Simulation summary

| compound | space group | functional | result |
|---|---|---|---|
| Cd2Hf3O8 | C2/m | DFT (r2SCAN) | ρ 8.14 g cm⁻³; cohesive energy per atom 6.30 eV/atom |
| La3N8Ta3 | P4/mmm | DFT (r2SCAN) | ρ 8.98 g cm⁻³; cohesive energy per atom 6.85 eV/atom; total DOS at the Fermi energy 0.039 per eV per atom |